Simulation summary

Calculations on GaAu5Sc6 (Cmmm, No. 65) with DFT (r2SCAN) yield an elastic constant C11 of 172 GPa, an elastic constant C12 of 68.9 GPa, an elastic constant C13 of 96.2 GPa, an elastic constant C22 of 163 GPa, an elastic constant C23 of 91.4 GPa and an elastic constant C33 of 139 GPa.

Calculations on PtAgLi2Cl8 (P-1, No. 2) with DFT (r2SCAN) yield a net magnetization of 0.00 Bohr magnetons per atom.